With WC, we obtain for InSc5N6 (space group Cm) a harmonic mean of the directional hole effective masses of 0.412 m₀.

Calculations on Cs2CaH2Cl2 (space group P4/mmm) with WC yield a harmonic mean of the directional hole effective masses of 3.514 m₀.

Calculations on K2TaSbO6 (space group P4/mmm) (+3% uniaxial strain along [110], other dimensions held) with PBEsol (remark: doubtful: the gap is so narrow that the bands may be inverted) yield a harmonic mean of the directional hole effective masses of 1.212 m₀.

Calculations on YNbO4 (space group P21) (-1% biaxial strain in the (001) plane) with TPSS yield a harmonic mean of the directional hole effective masses of 1.830 m₀, a strain energy of 2.503 meV per atom and a mean biaxial stress (tension positive) of -3.175 GPa.

With PBEsol, we obtain for Hf8O13 (space group R-3) (+1.6% biaxial strain in the (10-10) plane, other dimensions held) (remark: doubtful) a harmonic mean of the directional hole effective masses of 0.835 m₀.

In the lab, unstrained SiC (3C, F-43m) shows a hole mass of 0.45 m_e. With LDA (VWN), we obtain for 3C-SiC (+2% uniaxial strain along [110]) a harmonic mean of the directional hole effective masses of 0.498 m₀.

With PBE, we obtain for Al2YLuO6 (space group Pm) (remark: doubtful) a harmonic mean of the directional hole effective masses of 2.041 m₀.

Calculations on K2SbNbO6 (space group Pmm2) (-3% biaxial strain in the (100) plane, other dimensions held) with PBEsol (remark: doubtful) yield a harmonic mean of the directional hole effective masses of 1.121 m₀ and a strain energy of 32.41 meV per atom.

With LDA, we obtain for ZnSn5O6 (space group P4mm) a harmonic mean of the directional hole effective masses of 1.395 m₀.

With vdW-DF-cx, we obtain for Li8PtO6 (space group R-3) (at 2.5 GPa) a harmonic mean of the directional hole effective masses of 2.436 m₀.

With rSCAN, we obtain for SrMgTi2O6 (space group I4mm) (remark: doubtful) a harmonic mean of the directional hole effective masses of 1.467 m₀.

With PBEsol, we obtain for Pb2TiSnO6 (space group P4/mmm) a harmonic mean of the directional hole effective masses of 0.463 m₀.

With PBEsol, we obtain for KTlBr2 (space group P-3m1) a harmonic mean of the directional hole effective masses of 1.033 m₀, an arithmetic mean of the Voigt and Reuss shear moduli of 7.02 GPa, an isotropic Young's modulus in the Voigt–Reuss–Hill (VRH) scheme of 18.65 GPa, an elastic constant C11 of 22.67 GPa and an elastic constant C12 of 14.77 GPa.

Calculations on MgZn5O6 (space group Cm) with PBE yield a harmonic mean of the directional hole effective masses of 0.615 m₀.

Calculations on Mg5ZnO6 (space group Cmmm) (at 4 GPa) with PBEsol+D3(BJ) yield a harmonic mean of the directional hole effective masses of 0.805 m₀.

Calculations on Ba2SrSn3O9 (space group P4/mmm) with r2SCAN (remark: doubtful) yield a harmonic mean of the directional hole effective masses of 1.312 m₀.

With LDA, we obtain for GeSi2N4 (space group Cc) (-1.5% biaxial strain in the (001) plane) (remark: doubtful) a harmonic mean of the directional hole effective masses of 1.290 m₀.

Calculations on an isolated sheet of SnSSe (+0.75% uniaxial strain in its plane, at right angles to a shortest lattice vector) with MS2 yield a harmonic mean of the directional hole effective masses of 0.401 m₀.

Calculations on YAlN2 (space group C2) with RPBE yield a harmonic mean of the directional hole effective masses of 0.482 m₀.

With RPBE, we obtain for an isolated sheet of Ge2TeSe (+1% uniaxial strain along a shortest lattice vector) a harmonic mean of the directional hole effective masses of 0.215 m₀.

With PBEsol, we obtain for In5Cl9 (space group R-3c) (-1.2% biaxial strain in the (0001) plane) (remark: doubtful) a harmonic mean of the directional hole effective masses of 2.196 m₀.

With r2SCAN, we obtain for KAlZr2O6 (space group Amm2) (remark: doubtful) a harmonic mean of the directional hole effective masses of 2.504 m₀.

Calculations on t-HfO2 (-0.5% biaxial strain in the (001) plane) with PBE (remark: doubtful) yield a harmonic mean of the directional hole effective masses of 1.221 m₀.

Calculations on HfSiO4 (space group P-421m) (at 2.5 GPa) with r2SCAN+rVV10 yield a harmonic mean of the directional hole effective masses of 2.100 m₀.